First-principles data

crystal; case; method; remark; result
the gas-phase reaction TaI5 + H2O → TaI4(OH) + HI; -; ωB97M(2)//PBE0-D3(BJ); "not checked against measurements; the barrier from the reactants' complex may be much higher"; ΔH^‡ at 298 K for one step, referenced to isolated reactants 20.7 kJ mol⁻¹
the gas-phase reaction WOBr4 + H2 → W(O)HBr3 + HBr; -; CCSD(T)//PBE0-D3(BJ); not checked against measurements; ΔH^‡ at 298 K for one step, referenced to isolated reactants 107.2 kJ mol⁻¹
gas-phase reaction Al(CH3CH(CH2)CH3)2(MeCp) → Al(CH3CH(CH2)CH3)(MeCp)(CH3) + CH3CHCH2; -; rev-vdW-DF2//PBE0-D3(BJ); "the same calculation in ωB97M-V missed its lab check on main-group barriers; a bond opens before this saddle, over an unknown barrier"; ΔH‡_298 (single step) 146.9 kJ mol⁻¹
gas-phase reaction HfCl4 + SiF(OSiH3)3 → HfCl3F + SiCl(OSiH3)3; "second reactant: a molecular model of a fluoride; surface modeled: silica"; ωB97M-V//ωB97X-D3(BJ); "not checked against measurements; another of the model's groups binds in the highest saddle, which may lie too low"; enthalpic barrier at 298 K from infinitely separated reactants along the singlet reaction path 31.7 kJ mol⁻¹
the gas-phase reaction HfCp2Cl2 + Si(OH)(NH2)3 → Hf(OSi(NH2)3)Cp2Cl + HCl; "second reactant: a molecular model of a silanol on nitride; surface modeled: silicon nitride"; PBE0-D3(BJ)//ωB97X-D3(BJ); "not checked against measurements; the saddle lies below the separated products"; enthalpic barrier at 298 K from infinitely separated reactants along the singlet reaction path -7.2 kJ mol⁻¹
gas-phase abstraction Ir(EtCp)(cod) + H → Ir(cyclo[CH2CH2CHCHCH2CHCHCH])(EtCp) + H2; cod: 1,5-cyclooctadiene; r2SCAN-D4//ωB97X-D3(BJ); the same calculation in ωB97M-V missed its lab check on activation energies; enthalpy barrier at 298 K with respect to the free reactants on the doublet potential energy surface -17.4 kJ mol⁻¹
gas-phase reaction Hf(MeCp)(OiPr)3 → Hf(MeCp)H(OiPr)2 + Me2CO; -; ωB97M(2)//PBE0-D3(BJ); "not checked against measurements; the saddle lies below the separated products"; ΔH^‡(298 K), single step 191.1 kJ mol⁻¹
gas-phase reaction Si(nPr)(OMe)3 → SiH(nPr)(OMe)2 + HCHO; -; CCSD(T)//PBE0-D3(BJ); not checked against measurements; ΔH^‡(298 K), single step 308.7 kJ mol⁻¹
the gas-phase oxidative addition IrCp(CO) + H2O → IrHCp(OH)(CO); -; ωB97M-V//ωB97X-D3(BJ); "this method missed its lab check on activation energies; strong spin-orbit coupling is left out"; enthalpic barrier at 298 K from infinitely separated reactants along the singlet reaction path -27.0 kJ mol⁻¹
the gas-phase silylation TiI4 + SiH4 → Ti(SiH3)I3 + HI; -; r2SCAN-D4//ωB97X-D3(BJ); not checked against measurements; enthalpic barrier at 298 K from infinitely separated reactants along the singlet reaction path 193.0 kJ mol⁻¹
gas-phase reaction Ta(NtBu)(NMe2)3 + H2 → Ta(NtBu)H(NMe2)2 + HNMe2; -; ωB97M(2)//PBE0-D3(BJ); not checked against measurements; ΔH^‡ at 298 K for one step, referenced to isolated reactants 106.0 kJ mol⁻¹
exchange reaction ReF6(g) + Al(CH3)3(g) → Re(CH3)F5(g) + Al(CH3)2F(g); -; ωB97M-V//ωB97X-D3(BJ); "not checked against measurements; strong spin-orbit coupling is left out"; enthalpy barrier at 298 K with respect to the free reactants on the doublet potential energy surface 20.1 kJ mol⁻¹